DFT results

| Compound | Symmetry | Theory | Result |
|---|---|---|---|
| ThTlAuSe3 | Cmcm | DFT-PBEsol | median optical transition energy 3.768 eV |
| MnCu2Ga | Fm-3m | DFT-PBEsol | formation enthalpy -0.02 eV per atom |